Calculated properties

formula; system; functional; remark; electromechanical coupling kt² [%]
wurtzite ZnO alloyed with Cd at 25% of the cation sites; (0001) film, ε_xx = ε_yy = 0%, single SQS cell (Zn₃₆Cd₁₂O₄₈); r2SCAN meta-GGA; not checked against measurements; 10.0